Computed values

crystal & symmetry & case & method & remark & energy of formation [eV] \\
\hline
W₂TaB₄ & Immm & neutral B-site vacancy (9-fold site), 35-atom simulation cell, with respect to the elemental phases & HSE06 & doubtful: it includes the strain energy of another functional's geometry & 0.27 \\